[DFT-HSE06] zinc-blende SiGe, B–F complex (B_Ge–Fᵢ), an ordered alloy, charge -1, spin 1/2, about Cs symmetry, nucleus: Ge with 1 F at 2.24 Å and 3 Si at 2.35 to 2.36 Å, with the most spin (remark: this charge is never the stable one; probably depends on the cell's size; the isotropic part lacks core polarization): isotropic ⁷³Ge hyperfine constant = -64.2 MHz, anisotropic ⁷³Ge hyperfine coupling constant b (A∥ = a + 2b) = -16.7 MHz
[DD-PBE0 on HSE06 geometries] germanium-I, Pt on a lattice site (Pt_Ge), at the measured lattice, charge -1, spin 1/2, about Cs symmetry, nucleus: Ge with 1 Pt at 2.37 Å and 3 Ge at 2.40 to 2.49 Å, 2.37 Å from the atom with the most spin (remark: sensitive to the k-mesh; rough, as it's sensitive to the k-mesh; the isotropic part lacks core polarization): isotropic ⁷³Ge hyperfine constant = 5.08 MHz, anisotropic ⁷³Ge hyperfine coupling constant b (A∥ = a + 2b) = 0.22 MHz
[r²SCAN on HSE06 geometries] rutile germanium(IV) oxide, substitutional Rh impurity at the Ge site (Rh_Ge), charge +1, spin 1, about D2h symmetry, nucleus: Ge with 6 O at 1.85 to 1.91 Å, 2.93 Å from the atom with the most spin, mean of 2 alike (remark: the isotropic part lacks core polarization): isotropic ⁷³Ge hyperfine constant = 4.11 MHz, anisotropic ⁷³Ge hyperfine coupling constant b (A∥ = a + 2b) = -0.04 MHz